Computed values

[PBE] GaAl4P3As2(100) in Imm2, 4.0 Å film: theoretical smallest direct gap = 2.134 eV
[PBEsol] hexagonal La2O2S in P-3m1, (11-20) surface, 6.0 Å film: theoretical smallest direct gap = 2.371 eV
[HSE06@PBE] Cs2PdC2 in P-3m1, (11-20) surface, 5.7 Å film: theoretical smallest direct gap = 1.906 eV
[MS2] Sc3InAlN5 in I4mm: theoretical smallest direct gap = 0.681 eV
[HSE06@PBE] SnPtS4 in C2/m, sheet, 1 layer: theoretical smallest direct gap = 2.578 eV
[HSE06@PBE] 2H-Si(11-20), 9.6 Å film, hydrogen-capped: theoretical smallest direct gap = 2.256 eV; vs observed: bulk Si (phase not stated): smallest direct gap 3.4 eV (4 K)
[optB86b-vdW] TlAlPAs(11-20) in P3m1, 8.2 Å film: theoretical smallest direct gap = 1.042 eV
[HSE06@PBE] antifluorite K2Se in Fm-3m, (111) surface, 8.6 Å film: theoretical smallest direct gap = 2.998 eV